{"compound": "monoclinic-phase (001) HfO2 on top of a-SiO2", "system": "Hf atom (bonded to 6 O at 1.90 to 2.79 Å; 2.4 Å from the defect's centre; 0.9 Å into the monoclinic HfO2 from the interface) at an O vacancy (charge +2; 2.5 Å into the monoclinic HfO2 from the interface) in a stack", "method": "PBEsol ΔSCF on HSE06 geometries", "remark": "atoms' shifts narrowly missed their lab check; one small model of the interface; the frozen core made Hf's shifts 21% too large in test molecules", "Hf 4f CLS vs. the average BE in the defect-free m-HfO2 interior [eV]": 0.67, "Hf 4f core-level shift in the initial-state approximation, referenced to the average over interior sites of defect-free m-HfO2 [eV]": 0.51, "final-state relaxation contribution to the Hf 4f BE shift relative to the average for atoms inside pristine monoclinic HfO2 [eV]": 0.16}